Computed values

[harmonic transition-state theory on r2SCAN+rVV10//rev-vdW-DF2] the reaction H2* → 2 H* on Ru(10-15) precovered with 2.4 (EtCp) per nm², 1.69 nm² cell (remark: the same calculation in rev-vdW-DF2 missed its lab check on clean surfaces' barriers; it may split as it lands): log10 kf(200 °C) in s⁻¹ = 13.0, log10 kf(300 °C) in s⁻¹ = 13.1, log10 kf(400 °C) in s⁻¹ = 13.1
[harmonic transition-state theory on r2SCAN+rVV10//rev-vdW-DF2] decomposition of adsorbed CHC to adsorbed CH and adsorbed atomic carbon on the Mo(111) surface (remark: the same calculation in rev-vdW-DF2 missed its lab check on barriers): log10 kf(200 °C) in s⁻¹ = -1.8, log10 kf(300 °C) in s⁻¹ = 0.9, log10 kf(400 °C) in s⁻¹ = 2.7, log10(k_rev/s⁻¹) at 300 °C, per site at unit coverages = 4.6
[harmonic transition-state theory on r2SCAN+rVV10//rev-vdW-DF2] the reaction BF* → B* + F* on Rh(211) (remark: the same calculation in rev-vdW-DF2 missed its lab check on barriers; the slab's lower magnetic state isn't used): log10 kf(200 °C) in s⁻¹ = -4.1, log10 kf(300 °C) in s⁻¹ = -1.2, log10 kf(400 °C) in s⁻¹ = 0.9, log10(k_rev/s⁻¹) at 300 °C, per site at unit coverages = 4.7